First-principles data

## beta-Ga2O3 (010) (clean surface), surface O atom (bonded to H and 2 Ga; donating an H bond to O; 0.1 Å below the adsorbate-free surface's top heavy atom; one of 2 alike) beside reacted H2O2 (split into O2 (on Ga) and 2 × H (on O)), coverage 0.73 per nm²
r2SCAN+rVV10 results
remark: the surface is metastable, as it has a lower form; other products may be lower
d(O–H): 0.98 angstrom
smallest bonded O–Ga distance: 1.88 angstrom
max. O-Ga bond distance: 1.94 angstrom
donated H-bond length (H···O): 1.86 angstrom

## α-cristobalite SiO2(101) with 4.9 single silanols per nm², O atom (in C4H13N2O3Si; bonded to H and O; accepting an H bond from O, donating an H bond to O) of the adsorbed product of the step O-SiH(NMe2)2* + O3 → O-Si(NMe2)2(OOOH)* (earlier: SiH(NMe2)3 binds at O-H and loses NMe2 as HNMe2), coverage 0.61 per nm²
r2SCAN+rVV10 results
remark: the product may have lower forms
d(O–H): 0.98 angstrom
bond length d(O-O): 1.41 angstrom
length of the hydrogen bond accepted from oxygen, measured between H and the acceptor: 1.98 angstrom
donated H-bond length (H···O): 2.20 angstrom
height above the topmost non-hydrogen atom of the adsorbate-free surface: 1.3 angstrom

## unfunctionalized (0001) face of hexagonal La2O3, surface O atom (bonded to H and 3 La; donating an H bond to Br; 0.4 Å above the adsorbate-free surface's top heavy atom) beside reacted HBr (split into Br (on La) and H (on O)), coverage 0.83 per nm²
r2SCAN+rVV10 results
remark: other products may be lower
d(O–H): 0.97 angstrom
smallest bonded O–La distance: 2.45 angstrom
max. O-La bond distance: 2.61 angstrom
donated H-bond length (H···Br): 2.57 angstrom

## OH-terminated amorphous HfO2 (6.7 OH nm⁻²), surface O atom (bonded to H and Hf, and to Ta of the adsorbate; 0.2 Å above the adsorbate-free surface's top heavy atom) beside the adsorbed product of the step O-H* + Ta(NtBu)(NEt2)3 → O-Ta(NtBu)(NEt2)2* + HNEt2, coverage 0.84 per nm²
r2SCAN+rVV10 results
remark: one small patch, and a learned potential made the glass; the product may have lower forms
d(O–H): 0.96 angstrom
d(O–Hf): 2.11 angstrom
O(surface)-Ta(adsorbate) bond distance: 2.19 angstrom

## hydroxyl-covered (0001) face of alpha-Al2O3 bearing 15.3 bridged OH groups per square nanometre, surface O atom (bonded to H and 2 Al, and to Mg of the adsorbate; level with the adsorbate-free surface's top heavy atom; one of 3 alike) beside intact adsorbed Mg(EtCp)2, coverage 0.73 per nm²
r2SCAN+rVV10 results
remark: partly dissociated, with a bond stretched by over 18%
d(O–H): 0.97 angstrom
smallest bonded O–Al distance: 1.86 angstrom
max. O-Al bond distance: 1.99 angstrom
O(surface)-Mg(adsorbate) bond distance: 2.10 angstrom

## hydroxylated rutile SnO2(110) with terminal OH groups at 4.7 per nm² and bridging OH groups at 4.7 per nm², surface O atom (bonded to H and Sn, and to Ga of the adsorbate; donating an H bond to O; 0.1 Å above the adsorbate-free surface's top heavy atom) beside the adsorbed product of the step O-GaEt2* + H2O → O-GaEt(OH)* + C2H6 (earlier: GaEt3 binds at O-H and loses Et as C2H6), coverage 0.78 per nm²
r2SCAN+rVV10 results
remark: the product may have lower forms
d(O–H): 0.98 angstrom
d(O–Sn): 2.10 angstrom
O(surface)-Ga(adsorbate) bond distance: 1.95 angstrom
donated H-bond length (H···O): 2.02 angstrom

## Si(100)(2×1) with 0.5 ML OH and 0.5 ML H paired on each dimer, with OH confined to one side of the row, surface O atom (bonded to H and Si, and to Si of the adsorbate; donating an H bond to O; 0.1 Å below the adsorbate-free surface's top heavy atom) beside intact adsorbed SiH2, coverage 0.85 per nm²
r2SCAN+rVV10 results
remark: the surface is metastable, as it has a lower form; at best metastable, as a reacted form is lower
d(O–H): 0.98 angstrom
d(O–Si): 1.74 angstrom
O(surface)-Si(adsorbate) bond distance: 1.89 angstrom
donated H-bond length (H···O): 2.07 angstrom

## hydroxylated wurtzite ZnO(0001), with 5.6 bridging OH per nm², surface O atom (bonded to H and 2 Zn; donating an H bond to O; 0.2 Å above the adsorbate-free surface's top heavy atom) beside the adsorbed product of the step OH* + HCOOH → O2CH* + H2O, coverage 0.92 per nm²
r2SCAN+rVV10 results
remark: the slab has an unscreened polarization field; the product may have lower forms
d(O–H): 0.96 angstrom
smallest bonded O–Zn distance: 2.00 angstrom
max. O-Zn bond distance: 2.09 angstrom
donated H-bond length (H···O): 2.12 angstrom